Simulation summary

* Cs₄RbKBi₂ (space group P-6m2): r2SCAN+rVV10 shifted to the HSE06 gap ordinary refractive index at 589 nm 1.42, refractive index n_c at 589 nm 2.48
* CrTi₃Te₆ (space group R-3): DFT-r2SCAN EFG tensor eigenvalue V_zz for Cr -1.09 ×10²¹ V/m², electric field gradient asymmetry η at the chromium nucleus 0.00, magnitude of C_Q(Cr) 3.94 MHz, position of the highest-frequency peak in the chromium NQR spectrum 1.97 MHz, EFG tensor eigenvalue V_zz for Te 9.61 ×10²¹ V/m², electric field gradient asymmetry η at the tellurium nucleus 0.37
* La4Rh6O19 (space group I23): DFT-r2SCAN site-projected magnetic moment of Rh 0.65 μ_B
* InSeCl (space group P21/c): r2SCAN+rVV10 shifted to the HSE06 gap direct optical absorption onset E_onset at 1 μm⁻¹ 3.03 eV, calculated absorption onset energy minus bandgap 0.13 eV, direct optical absorption onset E_onset at 10 μm⁻¹ 3.71 eV, direct optical absorption coefficient α at λ = 589 nm 0.00 per μm, ideal PCE at 0.5 μm absorber thickness (direct transitions only) 4.4 %
* Sc₂Pd₃Zn₄ (space group C2/m): DFT-r2SCAN elastic stiffness constant C11 168 GPa, elastic stiffness constant C12 111 GPa, elastic stiffness constant C13 78.9 GPa, elastic stiffness constant C22 154 GPa, elastic stiffness constant C23 103 GPa, elastic stiffness constant C33 175 GPa
* PbCd₃Cl₈ (space group R-3m): r2SCAN+rVV10 d_NN(Cd–Cl) 2.64 angstrom, d_NN(Pb–Cl) 2.86 angstrom
* Na₂HgMnBr₆ (space group R3): r2SCAN+U+rVV10 V/N 28 Å³/atom
* SrPdSi (space group P2₁3): DFT-r2SCAN plasma energy 2.58 eV, RMS Fermi velocity 5.50 ×10⁵ m/s, resistivity–mean free path product (ρλ) 41.1 ×10⁻¹⁶ Ω m²